DFT results

PBE+D3(BJ) gives an isolated sheet of ε-gallium selenide (1 layer) a ΔH_f of -0.50 eV per atom.
GGA-PBE predicts that SnGeSc2Sb2S8 in C222 (remark: doubtful: it includes the strain energy of another functional's geometry) has a ΔH_f of -0.72 eV per atom.
GGA-PBEsol predicts that Cs3SnPb2I9 in P-3m1 has a ΔH_f of -1.15 eV per atom.
PET-OMat-S+D3(BJ) (machine-learned potential) predicts that ordered BiSbSe₀.₅Te₂.₅ in Pm has a ΔH_f of -0.19 eV per atom.
SevenNet-0 (machine-learned potential) gives ordered In₀.₅Ga₀.₅Sb₀.₅As₀.₅ in R3m a ΔH_f of -0.20 eV per atom.
PBE+rVV10L predicts that brucite MgH₂O₂ in P3̄m1 (remark: doubtful: it includes the strain energy of another functional's geometry) has a ΔH_f of -1.79 eV per atom. In experiments on MgH2O2 (P-3m1), the formation enthalpy is -924.7 kJ/mol (trigonal, 298 K).
MACE-MPA-0+D3(BJ) (machine-learned potential) gives Bi3 Sb1 Te6 in Pm a ΔH_f of -0.23 eV per atom.
LDA predicts that rutile zinc fluoride has a ΔH_f of -2.61 eV per atom. In the lab, ZnF2 (P42/mnm) shows a formation enthalpy of -176 kcal/mol (rutile).
SevenNet-l3i5+D3(BJ) (machine-learned potential) gives an isolated sheet of ordered Hf₀.₇₅Zr₀.₂₅NCl in Cm (1 layer) a ΔH_f of -1.95 eV per atom.
optB88-vdW gives Bi2InSbS2Te4 in Pm (remark: doubtful: it includes the strain energy of another functional's geometry) a ΔH_f of -0.31 eV per atom.
revPBE predicts that Sn3GeO8 in I-42m has a ΔH_f of -1.34 eV per atom.
GGA-PBEsol gives Ba1 Cu1 O3 Sr1 in Imm2 a ΔH_f of -2.08 eV per atom.
MACE-MPA-0 (machine-learned potential) predicts that ordered Sn₀.₅Si₀.₅O₂ in Immm has a ΔH_f of -2.17 eV per atom.
rev-vdW-DF2 predicts that a sheet of PdSeO3 in P21/m (1 layer) has a ΔH_f of -0.65 eV per atom.
PBE+D3 gives Zn2SnSiN4 in Pc a ΔH_f of -0.50 eV per atom.
LAK gives ordered Al₀.₅In₀.₅BO₃ in R3̄ a ΔH_f of -2.70 eV per atom.